one boron atom incorporated on the cobalt sublattice of CoSi at 0.9 Å below the Co/Si-terminated (100) face, B moves off-site on relaxation
functional: RPBE on rescaled rev-vdW-DF2 geometries
remark: the same calculation in rev-vdW-DF2 missed its lab check on pure metals
segregation energy (from the like site 4.3 Å deep, negative if this site is favored): -0.91 eV

C-type Y2O3, nitrogen at the oxygen position, charge +3, spin 1, about C1 symmetry, nucleus: N with 1 O at 1.26 Å and 3 Y at 2.45 to 2.72 Å, part of the defect and with the most spin
functional: hybrid DFT (HSE06)
remark: this charge is never the stable one
net p spin on the atom (in its PAW sphere): 0.860 electrons

gaseous Rh(O2CH)⁺, doublet, cation of: (formato)rhodium
functional: B2GP-PLYP-D3(BJ)//ωB97X-D3(BJ)
electronic energy of the quartet relative to the doublet: 0.28 eV

HF-mediated Si–O bond scission in the SiO2 model cluster SiF3-OSiH3 in water, associative attack at 1 molar etchant, with 3 more water molecules included explicitly
functional: PBE0-D3(BJ)/SMD//B3LYP-D4
remark: this method missed its lab check; in ωB97M-V/SMD it lies below a neighboring minimum, so is no barrier from that side
Gibbs energy of the third transition state relative to the separated reactants (H transfer, 25 °C): 15.5 kJ/mol